According to DFT-HSE06, beryllium incorporated on the zirconium sublattice (BeZr) in monoclinic zirconium dioxide (charge -1, spin 1/2, about C1 symmetry, nucleus: Zr with 7 O at 2.05 to 2.21 Å, 2.2 Å from the atom with the most spin) (remark: this charge is never the stable one; the isotropic part is numerically unsure by about 3 MHz; the isotropic part lacks core polarization) has an a_iso(⁹¹Zr) of 13.7 MHz.